We ran r²SCAN on Hf3CrSr24O32 in P4/mmm, no. 123 (remark: the magnetic order is undecided) and found that its maximum magnetic moment on an individual atom is 1.74 Bohr magnetons, its net magnetization is 0.02 T and its E(lowest non-FM order) − E(FM) is 0.0 meV per magnetic atom. When Co3GaSn2 in P6/mmm is calculated with r²SCAN, the mass per unit volume is 8.22 g/cm^3, the formation energy with respect to competing phases is 76 meV atom⁻¹, the crystal binding energy relative to isolated atoms is 3.88 eV per atom and the electronic DOS g(EF) is 0.37 per eV per atom.